HSE06 predicts that a (111) film of CeO2 (about 9 Å thick, with S for the outermost O) has an ionisation energy of 8.3 eV.
TASK predicts that the (0 1 0) orthorhombic NaLiTe surface [Pnma] (thickness t = 9.1 Å) has an ionisation energy of 4.7 eV.
r2SCAN+D3(BJ)-ATM predicts that the (1 1 0) tetragonal SrCaO₂ surface [P4/mmm] (thickness t = 22.3 Å) has an ionisation energy of 3.8 eV.
GGA-PBEsol gives the (001) surface of TlAt [Fm-3m] (7.0 Å film) (remark: doubtful: the k-points may have missed a band edge, or a crossing of bands) an ionisation energy of 5.0 eV.
r²SCAN gives the (010) surface of In5NP3As [Cm] (6.1 Å film) an ionisation energy of 5.3 eV.
r2SCAN+rVV10 predicts that the (0 1 0) monoclinic ZrGeO₄ surface [P2₁/c] (thickness t = 7.0 Å) has an ionisation energy of 7.8 eV.
r²SCAN predicts that the (0 1 0) monoclinic CdHg₄ZnS₆ surface [Cm] (thickness t = 18.4 Å) has an ionisation energy of 6.0 eV.
r²SCAN predicts that the (112̄0) hexagonal La₂AsSb surface [P6₃/mmc] (thickness t = 4.4 Å) has an ionisation energy of 3.9 eV.
HSE06 gives the (1 0 0) orthorhombic InMnF₃ surface [Ama2] (thickness t = 8.1 Å) (remark: not the ground state) an ionisation energy of 6.1 eV.
LDA gives the (101̄0) trigonal Ca₂PbBr₆ surface [P3̄1m] (thickness t = 12.6 Å) an ionisation energy of 6.7 eV.
vdW-DF3-opt2 predicts that a neutral vacancy on the selenium sublattice (V_Se) (4-fold site) in a sheet of ScSe₂ (36-atom host supercell) has an ionisation energy of 6.1 eV.
r²SCAN gives the (1 0 0) orthorhombic Cd₂HgS₃ surface [Cmc2₁] (thickness t = 6.2 Å) an ionisation energy of 6.1 eV.
HSE06 gives the (010) surface of Ag2HgGeS3Te [Cm] (4.0 Å film) an ionisation energy of 6.2 eV.
r²SCAN predicts that the (101̄1) hexagonal SrO surface [P6₃/mmc] (thickness t = 14.9 Å) has an ionisation energy of 4.6 eV.
r²SCAN predicts that the (100) surface of RbBa2TaO5 [Immm] (6.1 Å film) has an ionisation energy of 3.5 eV.
LDA gives the (0 0 1) monoclinic Li₂TeS₃ surface [P2₁/c] (thickness t = 3.8 Å) an ionisation energy of 5.8 eV.